Within r2SCAN+rVV10, the reaction C4H10N* → C4H9* + HN* at a full inhibitor layer of butylamine (bound by BuNH2 → C4H10N* + ½ H2; 6.1 per nm²) on clean (111) surface of copper (1.48 nm² cell) is found to have a Bader charge of the reacting Cu atom at the transition state of 0.34 e, a Bader charge of the reacting C atom at the transition state of -0.10 e and a Bader charge of the reacting N atom at the transition state of -1.08 e.